The (0001) facet of VCo$_2$Ni (space group #166) (12.0 Å film) was studied in PBEsol+DMFT, where its largest lasting moment of a d shell in the paramagnet equals 0.473 μB, its largest instantaneous moment of a d shell equals 2.002 μB and its mass enhancement of the quasiparticles equals 1.672.
Within DFT-PBEsol, the (010) surface of Al2Si2O7 (space group P21/c) (4.7 Å film) is found to have a theoretical smallest direct gap of 3.860 eV.